First-principles data

With RPBE, we obtain for a single Cr adatom at a close-packed step on the Al(100) surface an adatom energy at the step bottom relative to the terrace of -0.326 eV.
Calculations on a single Zn adatom at a close-packed step on the Mo(110) surface with RPBE yield an adatom energy at the step bottom relative to the terrace of -0.517 eV.